Q: What does DFT-LDA give for a (11-20) film of HfWC (about 8 Å thick, with V for the outermost Hf)?
A: The magnetic moment is 0.07 μB/atom.

Q: What does HSE06@PBE give for the (001) alpha-MgH2 surface in P42/mnm, #136 (9.0 Å thick layer)?
A: The ionization potential is 6.23 eV.

Task: estimate the PBEsol+D3(BJ) result for cubic Cd4Te3S in P-43m, #215.
Answer: volume 31.0 Å³/atom

Q: What does HSE06@PBE give for the (11-20) rhombohedral YKS2 surface in R-3m, #166 (8.1 Å thick layer)?
A: The ionization potential is 5.40 eV.

Q: What does HSE06+D3(BJ) give for the (11-20) surface of CuPt-ordered InGaSb2 in R3m (4.5 Å film)?
A: The electron affinity is 3.53 eV.

In experiments on Ag (Fm-3m), the mean surface energy is 1.14 J/m² (crystal-vapour).
Task: estimate the r2SCAN+D3(BJ) result for the (0001) hcp Ag surface in P63/mmc, #194 (11.8 Å thick layer) (remark: doubtful: it includes the strain energy of another functional's geometry).
Answer: surface energy 1.23 J/m2

Task: estimate the DFT (PBEsol) result for monoclinic Ga3As2PO12 in C2, #5.
Answer: static dielectric constant 6.3

Task: estimate the GFN1-xTB (tight binding) result for S(Se)⁰ (site 4 of 4) in monoclinic Pt3TeSSe4 in Cm, #8 (27-atom simulation cell).
Answer: density of states within about 0.4 eV of the Fermi level 0.187 states/eV per atom